When a single tin adatom on a bare TaC(100) surface is calculated with rev-vdW-DF2 (remark: the same calculation in r2SCAN+rVV10 missed its lab check on barriers), the Ed (hopping, easiest direction) is 0.551 eV.
We ran RPBE on a single boron atom on the (100) face of tungsten (remark: the same calculation in r2SCAN+rVV10 missed its lab check on barriers) and found that its Ed (hopping, easiest direction) is 2.024 eV and its Ed (hopping, second easiest direction) is 2.048 eV.
We ran r2SCAN+rVV10 on a single Ag adatom on unpassivated W-terminated WC(0001) (remark: this method missed its lab check on barriers) and found that its Ed (hopping, easiest direction) is 0.163 eV.
When a single Al adatom on Al(111) with Mg in a quarter of its top layer is calculated with PBEsol (remark: not checked against measurements; the added element's arrangement is assumed), the Ed (hopping, easiest direction) is 0.645 eV and the activation barrier for atomic exchange between the adatom and the surface layer is 0.740 eV.
We ran r2SCAN+rVV10 on an isolated Pd adatom on F-passivated Si(111) with one F per top-layer Si atom (remark: this method missed its lab check on barriers; the adatom is metastable, as it's lower once it enters or rearranges the surface; it lies within the top layers, so is no ordinary adatom; the saddle lies beneath the surface; an idealized termination) and found that its Ed (hopping, easiest direction) is 0.285 eV.
When a single gallium atom on the (110) face of tantalum is calculated with PBEsol (remark: the same calculation in r2SCAN+rVV10 missed its lab check on barriers), the Ed (hopping, easiest direction) is 0.393 eV.
We ran rev-vdW-DF2 on a single Ag adatom on monolayer h-BN under 1.5% of biaxial tension (remark: the same calculation in r2SCAN+rVV10 missed its lab check on barriers; the search for paths was incomplete; a saddle lies slightly off the traced path) and found that its Ed (hopping, easiest direction) is 0.003 eV.
We ran r2SCAN+rVV10 on a single chlorine adatom on a bare NiAl(110) surface (remark: this method missed its lab check on barriers) and found that its Ed (hopping, easiest direction) is 0.048 eV and its Ed (hopping, second easiest direction) is 0.129 eV.
When a single bismuth atom on the (111) face of platinum is calculated with PBEsol (remark: the same calculation in r2SCAN+rVV10 missed its lab check on barriers), the Ed (hopping, easiest direction) is 0.216 eV.
We ran PBEsol on a single phosphorus adatom on a bare AlN(10-10) surface (remark: the same calculation in r2SCAN+rVV10 missed its lab check on barriers) and found that its Ed (hopping, easiest direction) is 1.070 eV and its Ed (hopping, second easiest direction) is 2.290 eV.
We ran r2SCAN+rVV10 on an isolated Ta adatom on Rh(111) under 3% biaxial tensile strain (remark: not checked against measurements; the slab's magnetism may be an artefact) and found that its Ed (hopping, easiest direction) is 0.417 eV.
We ran r2SCAN+rVV10 on a single bismuth atom on the (111) face of gold (remark: this method missed its lab check on barriers) and found that its Ed (hopping, easiest direction) is 0.180 eV.
We ran rev-vdW-DF2 on one Ge adatom on a diamond(111) surface whose top C atoms each carry one H (remark: the same calculation in r2SCAN+rVV10 missed its lab check on barriers; the search for paths was incomplete) and found that its Ed (hopping, easiest direction) is 0.045 eV.
We ran HSE06//r2SCAN+rVV10 on one gallium atom adsorbed on a 1T-phase ZrS2 monolayer (remark: the same calculation in r2SCAN+rVV10 missed its lab check on barriers; the program warned about an electronic state; may depend on the cell and k-mesh) and found that its Ed (hopping, easiest direction) is 0.127 eV.
We ran PBEsol on an isolated W adatom on Ti(0001) under 3% biaxial tensile strain (remark: not checked against measurements; functionals disagree on its spin) and found that its Ed (hopping, easiest direction) is 0.161 eV and its activation barrier for atomic exchange between the adatom and the surface layer is 0.214 eV.
When an isolated Ag adatom on Cu(110) under 3% biaxial tensile strain is calculated with PBEsol (remark: not checked against measurements), the Ed (hopping, easiest direction) is 0.271 eV, the Ed (hopping, second easiest direction) is 1.058 eV and the activation barrier for atomic exchange between the adatom and the surface layer is 0.501 eV.